DFT results

Compound, System, Functional, Remark, "Arrhenius activation energy at 250 °C, relative to the adsorbed state [eV]", "lg(k/s⁻¹) for the reaction starting from the adsorbed state, 250 °C", log10 of the reverse rate constant in s⁻¹ at 250 °C, log10 of the reaction probability at 250 °C
"methylated amorphous SiO2 as a model for SiOCH, with 2.8 Si–CH3 nm⁻² and 1.4 OH nm⁻²", "reaction O-H* + APTES → O-Si(OEt)2(C3H8N)* + EtOH (APTES = (3-aminopropyl)triethoxysilane), 1.45 nm² cell, gas at 10 Pa", transition-state theory on HSE06-D3(BJ)//r²SCAN+rVV10, r2SCAN+rVV10 missed its lab check on sticking probabilities; one patch of a glass that a learned potential made; the slab may have a lower form, 1.27, -1.1, 2.4, -8.3